DFT results

When a surface Si atom (bonded to 3 N, and to Cl of the adsorbate; 0.4 Å above the adsorbate-free surface's top heavy atom) beside reacted BCl3 (split into BCl2 (on N) and Cl (on Si)) on bare β-Si3N4 (10-10) surface (θ = 0.76 nm⁻²) is calculated with r2SCAN on r2SCAN+rVV10 geometries (remark: other products may be lower), the ground-state Bader charge of Si is 3.06 e and the Bader atomic charge q(Si) in the core-hole final state, hole charge counted is 2.93 e.